Simulation summary

According to r²SCAN+rVV10, the TiN/o-Hf0.5Zr0.5O2/TiN stack in short circuit ((001)-oriented Pca2_1 film, Ti-terminated (111) electrodes) (8 cation planes thick, ordered alloy, rock-salt TiN strained to fit the film, abrupt single-domain model, polarization counted from cubic fluorite, with 1 O removed for each outermost cation at its top interface) (remark: not checked against measurements; a band edge is near the Fermi level in r2SCAN+rVV10, so carriers may spill into the film; electrons in the film probably pin an interface's barrier; such voltages were far off in lab checks, mostly with the wrong sign) has a built-in voltage Vbi (top minus bottom electron barrier, D = 0) of -0.01 V.